Simulation summary

## W_3 cluster on α-cristobalite SiO2(101) (4.9 Si-H/nm²)
r²SCAN+rVV10 results
remark: this method missed its lab check; reactions weren't searched for, so a lower one may exist
energy of the surface-bond-breaking configuration relative to the lowest-energy intact configuration: -3.82 eV